1. Lu in place of Al at the 180° domain wall on (10-10) in wurtzite AlN, the zigzag inversion boundary IDB*, charge 0, one defect per 185 Å² of wall, wall moving held flat: HSE06 on r2SCAN+rVV10 geometries (remark: not checked against measurements) domain-wall step barrier through the defect, easier direction 5.896 eV, energy barrier for the domain wall to step through the defect in the harder direction 6.034 eV, E$_{a}$ for domain-wall motion past the defect (overall, easy direction) 6.011 eV, overall activation energy for the domain wall to cross the defect, harder direction 6.034 eV, activation energy for motion of an equal area of pristine domain wall 5.947 eV
2. substitutional lanthanum at the Hf site in the 180° polarization domain wall lying on (010) in Pca2_1 HfO$_{2}$, with the tetragonal pattern kept and the polar layers in register, at -2% biaxial strain across the polar axis, charge -1, defect at (0, 0, 0) of the non-polar parent's cell, one defect per 52 Å² of wall, wall moving with oxygen staying in its cation tetrahedron: HSE06 on r2SCAN+rVV10 geometries (remark: not checked against measurements; the wall slides freely from some places; no true barrier, as the top lies below an end in this method; uncorrected for its images' field, which can attract the wall) domain-wall step barrier through the defect, easier direction -0.022 eV, energy barrier for the domain wall to step through the defect in the harder direction 0.657 eV